Calculated properties

- MnFeCo2 [P4/mmm], (111) surface: DFT-r2SCAN specific surface energy 2.64 J/m²
- POBr<sub>3</sub> [Pnma], (021) face: r2SCAN+rVV10 specific surface energy 0.13 J/m²
- NiY<sub>4</sub>S<sub>3</sub> [P2/c], (121) face, NSP calculation: DFT-r2SCAN specific surface energy 0.82 J/m²
- As<sub>2</sub>S<sub>5</sub> [Fdd2], (110) face: DFT-r2SCAN (remark: perhaps lowered by a distortion) specific surface energy 0.22 J/m²
- AlMnPt<sub>2</sub> [I4/mmm], (112) face: DFT-r2SCAN specific surface energy 1.49 J/m²
- BrF<sub>3</sub> [Cmc2<sub>1</sub>], (110) face: r2SCAN+rVV10 specific surface energy 0.14 J/m²
- Zr4AlGe [I422], (111) surface: DFT-r2SCAN specific surface energy 2.00 J/m²
- In2SnTe [I-42d], (211) surface: DFT-r2SCAN specific surface energy 0.41 J/m²
- CrAs [P6<sub>3</sub>/mmc], (10-11) face: DFT-r2SCAN specific surface energy 1.40 J/m²
- WSm<sub>3</sub>O<sub>6</sub>Cl<sub>3</sub> [P6<sub>3</sub>/m], (12-30) face: DFT-r2SCAN specific surface energy 0.63 J/m²
- ZrAg<sub>2</sub>F<sub>7</sub> [C2/c], (010) face: r2SCAN+rVV10 (remark: may be polar) specific surface energy 0.56 J/m²
- RbLaS4 [P4/nbm], (110) surface: DFT-r2SCAN specific surface energy 0.33 J/m²